DFT results

Calculations on a Zn atom (bonded to 4 O; 3.06 Å from the defect) at interstitial H (charge -1; as a hydroxyl; nearest metals In at 2.4 Å, Zn at 2.6 Å, In at 2.8 Å, In at 2.8 Å and In at 3.1 Å) in non-crystalline In–Ga–Zn oxide with [In]:[Ga]:[Zn] = 4:1:1 with r2SCAN meta-GGA (remark: such values missed their lab check; a learned potential made the glass; metals trap two of the electrons, and in HSE06 such forms are almost never as stable as charge +1; includes a lasting rearrangement of the glass) yield a ⁶⁷Zn NQCC (C_Q) of 46.4 MHz and a quadrupole asymmetry parameter η of 0.23.
Calculations on a Zn atom (with a share of the trapped electrons; neighbours O at 1.95, 1.99 and 2.04 Å; nearest metal Zn at 2.47 Å; 1.82 Å from the defect) at an O vacancy (charge 0; the missing O was bonded to 1 Ga and 3 Zn; nearest metals Ga at 1.6 Å, Zn at 1.8 Å, Zn at 1.8 Å, Zn at 3.1 Å and Ga at 3.4 Å) in amorphous InGaZnO4 (cooled at 3 K/ps) with r2SCAN meta-GGA (remark: such values missed their lab check; a learned potential made the glass) yield a ⁶⁷Zn NQCC (C_Q) of -16.0 MHz and a quadrupole asymmetry parameter η of 0.30.
Calculations on a Zn atom (bonded to 4 O; 2.71 Å from the defect) at interstitial H (charge +1; as a hydroxyl; nearest metals Zn at 2.5 Å, Zn at 2.6 Å, Zn at 2.6 Å, Zn at 2.7 Å and Zn at 2.7 Å) in amorphous oxide of In and Zn in the atomic ratio 1:1 with LAK on r2SCAN geometries (remark: such values missed their lab check; a learned potential made the glass; the structure isn't a minimum in HSE06; includes a lasting rearrangement of the glass) yield a ⁶⁷Zn NQCC (C_Q) of 21.2 MHz.
With LAK on r2SCAN geometries, we obtain for a Zn atom (bonded to 4 O; 4.00 Å from the defect) at an O vacancy holding one H (charge +1; as H on metal; the missing O was bonded to 1 Ga and 3 Zn; nearest metals Zn at 1.5 Å, Zn at 2.1 Å, Zn at 2.1 Å, Ga at 2.4 Å and Zn at 3.4 Å) in amorphous oxide of Ga and Zn in the atomic ratio 1:5 (remark: such values missed their lab check; a learned potential made the glass) a ⁶⁷Zn NQCC (C_Q) of 30.8 MHz.
Calculations on a Zn atom (bonded to 5 O; 3.71 Å from the defect) at an O vacancy holding one H (charge +1; as H on metal; the missing O was bonded to 2 Ga and 1 Zn; nearest metals Ga at 1.8 Å, Zn at 2.2 Å, Ga at 2.8 Å, Ga at 3.1 Å and Ga at 3.3 Å) in amorphous oxide of Ga and Zn in the atomic ratio 2:1 with LAK on r2SCAN geometries (remark: such values missed their lab check; a learned potential made the glass) yield a ⁶⁷Zn NQCC (C_Q) of 22.6 MHz.
With r2SCAN meta-GGA, we obtain for a Zn atom (bonded to 4 O; 3.19 Å from the defect) at an O vacancy holding one H (charge +1; as H on metal; the missing O was bonded to 1 In and 3 Zn; nearest metals Zn at 1.9 Å, Zn at 2.0 Å, In at 2.4 Å, Zn at 2.8 Å and Zn at 3.1 Å) in amorphous oxide of In and Zn in the atomic ratio 1:5 (remark: such values missed their lab check; a learned potential made the glass) a ⁶⁷Zn NQCC (C_Q) of 16.0 MHz and a quadrupole asymmetry parameter η of 0.78.
Calculations on a Zn atom (bonded to 4 O at 1.91 to 2.08 Å) in non-crystalline In–Ga–Zn oxide with [In]:[Ga]:[Zn] = 2:1:3 (defect-free, quenched sample 1) with HSE06 on r2SCAN geometries (remark: such values missed their lab check; a learned potential made the glass) yield a ⁶⁷Zn NQCC (C_Q) of -18.6 MHz.
With r2SCAN meta-GGA, we obtain for a Zn atom (bonded to 5 O; 3.61 Å from the defect) at an O vacancy holding two H (charge 0; as two H on metals; the missing O was bonded to 2 In, 1 Ga and 1 Zn; nearest metals In at 1.6 Å, Ga at 1.8 Å, Zn at 2.7 Å, In at 3.3 Å and Ga at 3.8 Å) in non-crystalline In–Ga–Zn oxide with [In]:[Ga]:[Zn] = 1:3:2 (remark: such values missed their lab check; a learned potential made the glass; the structure isn't a minimum in HSE06; includes a lasting rearrangement of the glass) a ⁶⁷Zn NQCC (C_Q) of 9.9 MHz and a quadrupole asymmetry parameter η of 0.89.
With LAK on r2SCAN geometries, we obtain for a Zn atom (bonded to 5 O at 1.99 to 2.26 Å) in non-crystalline In–Ga–Zn oxide with [In]:[Ga]:[Zn] = 2:1:2 (defect-free, quenched sample 3) (remark: such values missed their lab check; a learned potential made the glass) a ⁶⁷Zn NQCC (C_Q) of 7.0 MHz.
Calculations on a Zn atom (bonded to 4 O and 1 H; to 5 O without the defect; 1.77 Å from the defect) at interstitial H (charge -1; as H on metal; nearest metals Zn at 1.7 Å, Zn at 1.8 Å, In at 2.6 Å, In at 2.9 Å and Ga at 3.0 Å) in non-crystalline In–Ga–Zn oxide with [In]:[Ga]:[Zn] = 5:1:6 with LAK on r2SCAN geometries (remark: such values missed their lab check; a learned potential made the glass; usually not the lowest form at this charge) yield a ⁶⁷Zn NQCC (C_Q) of 13.5 MHz.
Calculations on a Zn atom (bonded to 5 O; to 4 O without the defect; 2.98 Å from the defect) at an O vacancy holding one H (charge +1; as H on metal; the missing O was bonded to 3 In and 1 Zn; nearest metals Zn at 1.6 Å, In at 2.1 Å, In at 2.6 Å, Zn at 3.0 Å and In at 3.0 Å) in non-crystalline In–Ga–Zn oxide with [In]:[Ga]:[Zn] = 5:1:3 with HSE06 on r2SCAN geometries (remark: such values missed their lab check; a learned potential made the glass) yield a ⁶⁷Zn NQCC (C_Q) of 16.8 MHz.
Calculations on a Zn atom (bonded to 5 O; 3.50 Å from the defect) at interstitial H (charge +1; as a hydroxyl; nearest metals Ga at 2.4 Å, Zn at 2.4 Å, Ga at 2.6 Å, In at 2.9 Å and Ga at 3.1 Å) in non-crystalline In–Ga–Zn oxide with [In]:[Ga]:[Zn] = 1:3:6 with HSE06 on r2SCAN geometries (remark: such values missed their lab check; a learned potential made the glass) yield a ⁶⁷Zn NQCC (C_Q) of -27.6 MHz.
Calculations on a Zn atom (bonded to 4 O at 1.86 to 2.11 Å) in non-crystalline In–Ga–Zn oxide with [In]:[Ga]:[Zn] = 1:1:4 (defect-free, quenched sample 4) with HSE06 on r2SCAN geometries (remark: such values missed their lab check; a learned potential made the glass) yield a ⁶⁷Zn NQCC (C_Q) of -24.9 MHz.
Calculations on a Zn atom (bonded to 4 O; 2.79 Å from the defect) at interstitial H (charge +1; as a hydroxyl; nearest metals Ga at 2.4 Å, Ga at 2.4 Å, Zn at 2.4 Å, Ga at 2.7 Å and Zn at 2.8 Å) in non-crystalline In–Ga–Zn oxide with [In]:[Ga]:[Zn] = 1:2:1 with r2SCAN meta-GGA (remark: such values missed their lab check; a learned potential made the glass) yield a ⁶⁷Zn NQCC (C_Q) of -14.6 MHz and a quadrupole asymmetry parameter η of 0.15.
With LAK on r2SCAN geometries, we obtain for a Zn atom (bonded to 4 O; 2.47 Å from the defect) at interstitial H (charge -1; as H on metal; nearest metals Zn at 1.7 Å, Zn at 1.7 Å, Zn at 2.5 Å, Zn at 2.7 Å and Zn at 2.8 Å) in amorphous oxide of In and Zn in the atomic ratio 1:3 (remark: such values missed their lab check; a learned potential made the glass; usually not the lowest form at this charge) a ⁶⁷Zn NQCC (C_Q) of -26.0 MHz.
Calculations on a Zn atom (bonded to 4 O; 2.48 Å from the defect) at interstitial H (charge -1; as a hydroxyl; nearest metals Zn at 2.4 Å, Zn at 2.4 Å, Zn at 2.5 Å, Ga at 2.8 Å and In at 3.0 Å) in non-crystalline In–Ga–Zn oxide with [In]:[Ga]:[Zn] = 1:1:2 with LAK on r2SCAN geometries (remark: such values missed their lab check; a learned potential made the glass; it may ionize in a larger cell; metals trap two of the electrons, and in HSE06 such forms are almost never as stable as charge +1) yield a ⁶⁷Zn NQCC (C_Q) of 9.1 MHz.